Computed values

A C atom (bonded to 3 H and C; one of 3 alike) of intact adsorbed tBuNH2 on bare Si(100) slab with p(2×2) dimer buckling (coverage 0.85 per nm²) was studied in PBEsol ΔSCF on r²SCAN+rVV10 geometries, where its E_B(C 1s) (adsorbate-free surface E_vac = 0, calibrated to one experimental line) equals 290.18 eV. HCl-exposed hydroxylated m-HfO2(001) (starting surface 7.6 bridging OH/nm², HCl uptake 1.9 per nm²) (1.05 nm² cell) was studied in RPBE//r²SCAN+rVV10, where its E_vac(modified) − E_vac(unmodified), each relative to the potential deep in the slab equals 0.49 eV.